We ran rev-vdW-DF2 on a sheet of α-PbO (P4/nmm) (3 layers) and found that its cleavage energy is 0.29 J/m². We ran r2SCAN+rVV10 on a sheet of Zr3S4Se2 (C2/m) (2 layers) and found that its hole conductivity effective mass (directional harmonic mean) is 0.238 m_0. We ran EAM (force field) on the (100) surface of Ni2Cu5 (C2/m) (4.1 Å film) and found that its specific surface energy is 2.50 J/m². When the (11-20) EuGe2-type CaSi2 surface (slab thickness = 3.9 Å) is calculated with PBE, the average nearest-neighbor distance ⟨d_NN⟩ is 2.644 Å, the film thickness t from the outermost nuclear positions is 2.102 Å and the shortest interatomic distance d_min is 2.313 Å. We ran PBE+D3(BJ) on a nanosheet of BiSbTe3 (P2_1/m) (2 monolayers) and found that its cleavage energy is 0.45 J/m². When a tin-on-aluminum substitution (Sn_Al) (next to 4 N) in Al2Ga4N5P (P3m1) (substituted fraction x = 1/8) is calculated with r²SCAN, the energy of substitution is 4.76 eV. When the (100) NbTi surface (Cmmm) (slab thickness = 6.4 Å) is calculated with rev-vdW-DF2 (remark: doubtful: it includes the strain energy of another functional's geometry), the specific surface energy is 2.22 J/m². We ran LDA on the (001) Ge2IrNiPd2 surface (P-4m2) (slab thickness = 19.3 Å) and found that its WF is 4.93 eV.